DFT results

Compound & Symmetry & System & Method & Remark & A$_{iso}$(¹⁷⁷Hf) [MHz] & Axial part (A∥ − A$_{iso}$)/2 of the ¹⁷⁷Hf hyperfine tensor [MHz] \\
\hline
monoclinic HfO$_2$ & P2$_1$/c & pair made of a substitutional S impurity at the O site and a substitutional La impurity at the Hf site, charge 0, spin 1/2, on the O site with 3 Hf at a mean 2.08 Å, about C1 symmetry, nucleus: Hf with 6 O at 2.04 to 2.24 Å and 1 S at 2.45 Å, 2.45 Å from the atom with the most spin & PBEsol on HSE06 geometries & this charge is never the stable one; the isotropic part lacks core polarization & 7.19 & 2.80 \\